DFT results

amorphous Si3N4 with 4.3 F and 4.3 NH per nm², etch step (*N)3SiF + COF2(g) → (*N)2SiF2 + *N(COF) (COF2 breaking the Si-N back bond), at the Si that starts bonded to F at 1.58, N at 1.73, N at 1.77 and N at 1.80 Å, whose 1.77 Å bond breaks, 1.16 nm² cell by r²SCAN+rVV10 (remark: this method missed its lab check on barriers; its edge-sharing tetrahedra may be unusually reactive; one patch of a glass that a learned potential made; one site of one small amorphous model; the surface is metastable, as it has a lower form) => activation barrier (from the adsorbed state) 1.13 eV, transition-state energy (relative to the separated reactants) 0.52 eV, reverse barrier 1.93 eV, overall barrier (largest rise from any state to a later one) 1.13 eV
hydroxylated monoclinic HfO2(-111), with 2.3 terminal OH and 2.3 bridging OH per nm², reaction O-H* + AlCl3 → O-AlCl2* + HCl (first ligand exchange), simulation box cross-sectional area: 1.31 nm2 by rev-vdW-DF2//r²SCAN+rVV10 (remark: r2SCAN+rVV10 missed its lab check on barriers; other bonds change too; the saddle covers only part of the step; the saddle may be that of another motion) => activation barrier (from the start of the path) 0.01 eV, transition-state energy (relative to the separated reactants) -1.82 eV, overall barrier (largest rise from any state to a later one, desorption included) 1.25 eV
glassy Si4O5N2, one H2O molecule, one amorphous cell, at its Si8N4O4 ring bottleneck, nearest atom 1.59 Å from the center in the gas-free matrix, minimum penetrant–matrix distance H–O 1.38 Å by r²SCAN+rVV10 (remark: a learned potential made the glass; for the intact gas, which may also react with the glass) => length of the hop over the barrier 4.1 Å, largest net move of an atom of the glass in the hop over the barrier 0.2 Å, barrier of that single hop from its shallower side (at coarser settings) 1.15 eV, barrier of that single hop from its deeper side (at coarser settings) 1.42 eV
diffusion of the Cu self-interstitial along the (112)[1-10] symmetric tilt grain boundary in θ-CuAl2 by RPBE (remark: not checked against measurements; may depend on the cell's width) => migration barrier (along [1-10]) 1.10 eV, migration barrier (along [11-1]) 1.10 eV, migration barrier in the easiest direction minus the bulk's 0.50 eV, migration barrier in the easiest direction minus the bulk's, plus the segregation energy -0.57 eV